DFT results

compound; space group; theory; remark; excess enthalpy over a mechanical mixture of I4/mmm Cs2CuMnCl6 and I4/mmm Cs2CuMnI6 [meV/atom]
Cs2CuMnI3Cl3; Fmm2, no. 42; GGA-PBEsol; doubtful: the cell and its end members may not have kept one structure; 20.49